Calculations on P on In's site in zinc-blende InP [F-43m] (charge +1, spin 1/2, about C3v symmetry, nucleus: P with 4 P at 2.28 to 2.61 Å, part of the defect, 2.61 Å from the atom with the most spin) with DD-PBE0 on HSE06 geometries (remark: its structure isn't quite that of the measured centre; the isotropic part lacks core polarization) yield an isotropic component of the phosphorus-31 hyperfine tensor of 2282 MHz and a dipolar ³¹P hyperfine coupling T (A∥ = A_iso + 2T) of 21.5 MHz.
With HSE, we obtain for the V_P-Te_P associate in cubic GaP (charge +1, spin 1/2, about C1 symmetry, nucleus: P with 4 Ga at 2.35 to 2.36 Å, 5.91 Å from the atom with the most spin) (remark: this charge is never the stable one; the isotropic part lacks core polarization) an isotropic component of the phosphorus-31 hyperfine tensor of 93.7 MHz and a dipolar ³¹P hyperfine coupling T (A∥ = A_iso + 2T) of 9.96 MHz.